Computed values

Ta2Cu2C (#166) by SevenNet-l3i5 (machine-learned potential) -> volume per atom 14 Å^3/atom